N_O near the a-HfO2/a-In3GaZn2O8 interface, 0.5 Å deep in the a-HfO2 layer measured from interface 1, bonded to 2 Hf, 1 In and 1 Zn / DFT-HSE06 (remark: one site in one model; a metastable level; includes a wider rearrangement of the stack; not converged with the cell's size; this method missed its lab check) / conduction band minimum of amorphous HfO2 minus the (+2/+1) charge transition level 3.80 eV